PdAs2S6 (C2/m) by rev-vdW-DF2 → mean distance from the As site to its 5 nearest neighbours 2.521 Å
AsSb3STe2Se3 (No. 8) by PBE+D3(BJ) → mean distance from the As site to its 5 nearest neighbours 2.740 Å